Calculated properties

With PET-OMAD-S+D3(BJ) (machine-learned potential), we obtain for an ultrathin sheet of BiSbSTe₂ [R3m, no. 160] (2 monolayers) an energy of cleavage of 0.70 J m⁻². With PBE+D3(BJ), we obtain for an ultrathin sheet of MoPBr [P6₃mc, no. 186] (3 monolayers) an energy of cleavage of 1.12 J m⁻². With rev-vdW-DF2, we obtain for an ultrathin sheet of C [Fmmm, no. 69] (1-layer) an energy of cleavage of 0.37 J m⁻². Calculations on a sheet of Bi2Te3 [R-3m] (1 layer) with PBE+D3(BJ) yield an energy of cleavage of 0.46 J m⁻². With PET-OMat-S+D3(BJ) (machine-learned potential), we obtain for an ultrathin sheet of AgInCl₄ [C2/m, no. 12] (1-layer) an energy of cleavage of 0.20 J m⁻². Calculations on a sheet of rhombohedral Bi2Se3 [R-3m] (1 layer) with PBEsol+D3 yield an energy of cleavage of 0.46 J m⁻². Calculations on an ultrathin sheet of alpha-SnO (3 monolayers) with PBE+D3(BJ) yield an energy of cleavage of 0.58 J m⁻². Calculations on an ultrathin sheet of Sn₃S₂Se₄ [Cm, no. 8] (1-layer) with PBE+D3(BJ) yield an energy of cleavage of 0.35 J m⁻². With rev-vdW-DF2, we obtain for an ultrathin sheet of α-GeSe (3 monolayers) (remark: doubtful) an energy of cleavage of 0.46 J m⁻². With PBE+D3(BJ), we obtain for an ultrathin sheet of ordered Hf₀.₅Ti₀.₅Se₂ [C2/m, no. 12] (3 monolayers) an energy of cleavage of 0.50 J m⁻². With PET-OMAD-S+D3(BJ) (machine-learned potential), we obtain for an ultrathin sheet of ordered WS₁.₅Se₀.₅ [Pmn2₁, no. 31] (1-layer) an energy of cleavage of 0.92 J m⁻². Calculations on an ultrathin sheet of AlOF [Pmmn, no. 59] (1-layer) with PET-OMat-S+D3(BJ) (machine-learned potential) yield an energy of cleavage of 0.36 J m⁻².